First-principles data

Hf3Zr3Os2 in P4/mmm, (110) surface by r2SCAN => WF 4.0 eV
Lu2Hf4Ga3N3 in Cmcm, (010) surface by r2SCAN => WF 3.7 eV
IrHf6Sb2 in No. 189, (10-10) surface by r2SCAN => WF 4.1 eV
Ti3P in No. 86, (210) surface by r2SCAN => WF 3.7 eV
Ta4Ni3B2 in P-62m, (10-11) surface by r2SCAN => WF 4.3 eV
AlW2Ti2ZrC4 in No. 194, (10-16) surface by r2SCAN => WF 4.6 eV
AlNi4Th in No. 65, (100) surface, NM calculation by r2SCAN => WF 3.9 eV
Al3RuNi2Y3 in No. 189, (10-10) surface, NM calculation by r2SCAN => WF 3.0 eV
SnInPt3 in No. 166, (01-12) surface by r2SCAN => WF 4.8 eV
Ga5Mn2 in No. 127, (210) surface by r2SCAN => WF 4.4 eV
Ta5B6 in No. 65, (101) surface by r2SCAN => WF 4.3 eV
B2 YRh in Pm-3m, (221) surface by r2SCAN => WF 3.1 eV
W3Nb6Ta in No. 11, (010) surface by r2SCAN => WF 4.6 eV
Ga2Ti4N in No. 123, (111) surface by r2SCAN => WF 3.7 eV
V3P in No. 82, (110) surface by r2SCAN => WF 3.8 eV
Mn5B6 in No. 65, (111) surface by r2SCAN => WF 4.8 eV
CrB-type YSi in No. 63, (010) surface by r2SCAN => WF 2.3 eV
Be2Ni4HfSi2 in No. 123, (102) surface, NM calculation by r2SCAN => WF 4.5 eV
Sc6In2N in Fm-3m, (331) surface by r2SCAN => WF 3.6 eV
GaTa2ZrC2 in No. 194, (10-10) surface by r2SCAN => WF 3.9 eV
Ga2Hf4N in No. 123, (111) surface by r2SCAN => WF 3.5 eV
FeB-type PtY, (210) surface by r2SCAN => WF 3.4 eV
rock-salt HgO, (111) surface by r2SCAN+rVV10 => WF 5.9 eV